Calculated properties

ωB97M-V//r2SCAN+rVV10 gives CF₂ on amorphous SiO₂ carrying OSiMe3 and OH at 2.1 and 2.1 per nm², respectively (intact molecule, surface coverage 0.69 nm^-2) (remark: not checked against measurements; one small patch, and a learned potential made the glass; the surface is metastable, as it has a lower form; at best metastable, as a reacted form is lower in r2SCAN+rVV10) an E_ads (negative for stable adsorption) of -0.30 eV.
r2SCAN predicts that Sn substituting for Cu at the (211) twin boundary in θ-CuAl2 (substituting for Cu 3.1 Å from the boundary plane, one solute atom per 0.74 nm²) (remark: not checked against measurements; a lower, rearranged form isn't counted) has a segregation energy from substitutional solution in the CuAl₂ bulk (negative when the solute is bound) of 0.50 eV.
HSE06-D3(BJ)//r2SCAN+rVV10 gives the reaction O-Si(OEt)3* + H2O → O-Si(OH)(OEt)2* + EtOH (co-reactant's ligand exchange; following O-H* + Si(OEt)4 → O-Si(OEt)3* + EtOH; the grafted Si is bonded to one O of the surface) on a-InGaZnO₄ surface, OH coverage 6.9 nm⁻² (periodic surface cell, 1.16 nm²) (remark: not checked against measurements; one patch of a glass that a learned potential made) an adsorption energy before reaction (negative if bound) of -0.88 eV, an energy of the separated products relative to the separated reactants of 0.22 eV, an energy of the separated products relative to the separated reactants, at the best site found of 0.00 eV, a reaction energy ΔE, separated reactants → adsorbed products (before desorption) of -0.51 eV and a desorption energy of the gas-phase product of 0.73 eV.
transition-state theory on r2SCAN+rVV10 predicts that the reaction Ru(PhEt)(Et-chd) → Ru(PhEt)* + Et-chd* (Ru(PhEt)(Et-chd) = (1-ethyl-1,4-cyclohexadiene)(ethylbenzene)ruthenium) at a full inhibitor layer of bis(dimethylamino)dimethylsilane (bound by SiMe2(NMe2)2 → SiC4H12N* + C2H6N*; 1.1 per nm²), less one molecule per cell, on bare TiN(100) surface (1.78 nm² supercell, gas pressure 10 Pa) (remark: not checked against measurements; a by-product's leaving isn't counted; from a constrained structure, not a true saddle; its electronic state is in doubt; with estimated vibrations) has a log₁₀ of the net reaction rate per surface site (s⁻¹) at 150 °C, side reactions ignored of 3.0, a log₁₀ of the net reaction rate per surface site (s⁻¹) at 250 °C, side reactions ignored of 2.7 and a log₁₀ of the net reaction rate per surface site (s⁻¹) at 350 °C, side reactions ignored of 2.0.
PBEsol predicts that the band of the N-H stretch of weakly hydrogen-bonded NH bonded to two Si (one mode per cell) at the reacting site after the step N-H* + SiMe3(NMe2) → N-SiMe3* + HNMe2 on fully passivated Si(100)-2×1 with one NH₂ on each dimer atom along one side of the row and one H on each along the other (supercell cross-section 1.2 nm²) (remark: not checked against measurements; the product may have lower forms; rough, from few k-points) has an IIR per cell (in-plane, x + y) of 1000 km/mol.
r2SCAN on r2SCAN+rVV10 geometries predicts that a C atom (bonded to 3 H and Si; one of 3 alike) of gaseous chlorotrimethylsilane (SiMe3Cl) (single molecule in vacuum) has a Bader charge on C in the ground state of -0.79 e and a final-state partial charge on C from Bader analysis, including the charge of the core hole of -1.41 e.
r2SCAN predicts that In diffusing by the vacancy mechanism in titanium disilicide (Fddd) (replacing silicon, with a silicon-site vacancy as its partner, axes labelled in order of increasing length a, b, c) has an indium Bader net charge in the minimum-energy state of -0.07 e, a m_In, lowest-energy state of 0.0 μB, a ΔV_rel (ground state) of 9.5 Å^3, a minimum In-Ti distance in the ground state of 2.64 Å and a minimum In-Si distance in the ground state of 2.73 Å.
PBEsol predicts that a 5-atom Cu cluster on bare RuO2(110) (unreacted with the surface) (remark: the same calculation in r2SCAN+rVV10 missed its lab check; the slab's magnetism may be an artefact; the flat form may be barely stable, or a saddle) has an energy of the heaped or upright form less the flat-lying form of -0.78 eV.
r2SCAN+rVV10 predicts that the polar Pca2₁ phase of HfO₂ with 3.12 cat.% Mg and compensating vacancies on 1.56% of O sites ((001) film, εxx = εyy = +1%, single SQS cell (Hf₃₁MgO₆₃)) has a mean Bader net atomic charge on magnesium of 1.77 e, a mean Bader net atomic charge on hafnium of 2.73 e and a mean Bader net atomic charge on oxygen of -1.37 e.
CCSD(T)//ωB97X-D3(BJ) gives the gas-phase dissociative electron attachment e⁻ + Re(O)Me → ReO⁻ + CH3 (remark: not checked against measurements; some of this molecule's thresholds have a large triples correction) a thermodynamic threshold (T = 0 K) of 1.67 eV.
scalar-relativistic r2SCAN gives an isolated neutral P–Cs atom pair (lowest electronic state found, unrestricted calculation) a S² expectation value at an internuclear distance of 2 Å of 0.00, a S² expectation value at an internuclear distance of 2.2 Å of 0.00, a S² expectation value at an internuclear distance of 2.4 Å of 2.01 and a S² expectation value at an internuclear distance of 2.6 Å of 2.01.
r2SCAN gives magnesium-doped wurtzite ZnO (66.7% of cation sites) ((0001) film, εxx = εyy = 0%, single SQS cell (Mg₃₂Zn₁₆O₄₈)) (remark: not checked against measurements) a c-axis longitudinal speed of sound under open-circuit conditions of 7.36 km/s.
binary-encounter-Bethe (BEB) theory on Hartree-Fock orbitals with an ωB97M-V threshold gives gaseous c-C4F7 (name: heptafluorocyclobutyl radical) a peak electron-impact TICS of 11.5 Å².
harmonic transition-state theory on optB88-vdW//rev-vdW-DF2 predicts that the reaction Ni(CO)* → Ni* + CO* on Ni/Si-terminated NiSi(111) precovered with 13.0 Si per nm² (cell cross-section 1.16 nm^2) (remark: the same calculation in rev-vdW-DF2 missed its lab check on clean surfaces' barriers; only an estimate, as no saddle converged) has a log10(kf/s⁻¹) at 200 °C of -4.0, a log10(kf/s⁻¹) at 300 °C of -1.1, a log10(kf/s⁻¹) at 400 °C of 0.8 and a log10 kb (s⁻¹ per site, unit coverages) at 300 °C of 8.1.
PBE0-D3(BJ)/SMD//B3LYP-D4 gives the Si(GeH₃)(SiH₃)₂-H + CH3CO3H reaction in water (Si-H bond oxidation, SiGe cluster model) (oxidation in a single elementary step, 1 molar etchant, 3 more waters included explicitly) (remark: this method missed its lab check) a Gibbs free energy of association of the separated reactants into the reactant complex at 25 °C of 23.0 kJ/mol, a Gibbs energy of activation Δ‡G from separate reactants (T = 25 °C, making Si–O and H–O, breaking Si–H and O–O, transferring 2 H) of 110.9 kJ/mol and a ΔG of the product complex vs. separated reactants (25 °C) of -382.3 kJ/mol.
r2SCAN+rVV10 predicts that the reaction P=O + NH3 → P(NH2)-OH of one molecule with one P=O bond in PSG with a 1:8 P:Si atomic ratio (modeled as Si₃₂P₄O₇₄) (at one 1.45 Å bond picked for a low transition state, with the attacked P bonded to 4 O, and the double bond's O to 1 P, in the product) (remark: the glass is a bond-switching model) has a Bader charge on P at the site of attack of 3.71 e, an AIM charge on the O of the double bond of -1.38 e, a Bader charge of the molecule-derived N of -1.51 e and a net Bader charge on the transferring H of 0.64 e.
RPBE//r2SCAN+rVV10 predicts that the ligand transfer F* + HI → I* + HF, which hands I to a top Ga atom (originally bonded to 3 F and 2 O) on fluorinated β-Ga2O3(010), with 11.6 F per nm² (1.37 nm² cell) (remark: r2SCAN+rVV10 missed its lab check on barriers; a higher saddle may lie on the way; the saddle covers only a later part of the step; the saddle covers only part of the step; the saddle may be that of another motion; the surface is metastable, as it has a lower form) has a reverse reaction barrier with the products still adsorbed of 0.32 eV.
B2GP-PLYP-D3(BJ)//ωB97X-D3(BJ) gives gaseous Ge(vinyl)⁻ (triplet, anion of: vinylgermanium) (remark: the singlet is spin-contaminated, so the true gap is probably about twice this) an E(singlet) − E(triplet) of 0.21 eV.
RPBE on rescaled rev-vdW-DF2 geometries predicts that N out-diffusion at the Mo(110) surface (adsorbed nitrogen at 5.3 atoms per nm² (3 per cell), only the most loosely bound atom below the surface, moving from its most favorable site between 2.15 and 4.3 Å deep to the most favorable one at most 2.15 Å deep) (remark: not checked against measurements) has a zero-point-exclusive overall barrier height of 1.22 eV.
RPBE on r2SCAN geometries gives dissolved Zn in TiC (Fm-3m) (rich limits set by the pure elements or spontaneous vacancies, ignoring other compounds) (remark: the same calculation in r2SCAN missed its lab check) a Ti-rich equilibrium activation enthalpy of diffusion via V_C, with its most stable site as the zero of energy of 2.51 eV and an equilibrium activation energy Q for diffusion via C vacancies in the C-rich limit, measured from its lowest-energy site of 3.01 eV.
ωB97M-V//r2SCAN+rVV10 gives the reaction O-H* + Hf(MeCp)2Me2 → O-Hf(MeCp)Me2* + MeCpH (Hf(MeCp)2Me2 = dimethylbis(methylcyclopentadienyl)hafnium) at a full inhibitor layer of acetic acid (bound by AcOH + OH* → C2H3O2* + H2O; 6.7 per nm²), less one molecule per cell, on amorphous HfO₂ with 6.7×10¹⁴ OH/cm² (simulation cell cross-section 1.19 nm²) (remark: not checked against measurements; a surface atom is drawn up, over an unknown barrier; one patch of a glass that a learned potential made) an energy change of reaction from isolated reactants to adsorbed products of -0.03 eV and a reaction energy between isolated reactants and isolated products of 0.24 eV.
r2SCAN+rVV10 gives the band of the antisymmetric Mo-O stretch of O bonded to two Al and Mo (mixed with the bend of OH bonded to two Al; skeletal bend at Al bonded to six O; one mode per cell) at the reacting site after the step O-H* + O-MoF5* → (O)2MoF4* + HF (earlier: MoF6 binds at O-H and loses F as HF) on hydroxylated alpha-Al₂O₃ (0001) carrying 15.3 × 10¹⁴ bridging OH/cm² (supercell cross-section 1.4 nm²) (remark: such values missed their lab check in r2SCAN+rVV10; the product may have lower forms; less sure, as it couples to atoms that were held) a harmonic frequency ω of 738 cm-1.
r2SCAN gives a Zn atom (bonded to 3 O; 2.64 Å from the defect) at interstitial H (charge +1; as a hydroxyl; nearest metals Zn at 2.4 Å, Ga at 2.5 Å, Zn at 2.6 Å, Zn at 2.8 Å and Zn at 2.9 Å) in amorphous mixed oxide of indium, gallium and zinc in the atomic proportions 1:3:6 (remark: such values missed their lab check; a learned potential made the glass) a ⁶⁷Zn quadrupolar coupling constant C_Q of 57.6 MHz and a quadrupolar asymmetry parameter ηQ of 0.12.
scalar-relativistic CCSD(T) predicts that an isolated neutral Na–S atom pair (lowest-lying state found, measured from the free-atom dissociation limit) (remark: not checked against measurements) has an interaction energy ΔE_int at 0.4 Å of 850.6 eV, an interaction energy ΔE_int at 0.45 Å of 652.3 eV, an interaction energy ΔE_int at 0.5 Å of 503.4 eV, an interaction energy ΔE_int at 0.6 Å of 283.5 eV, an interaction energy ΔE_int at 0.7 Å of 163.8 eV and an interaction energy ΔE_int at 0.8 Å of 99.19 eV.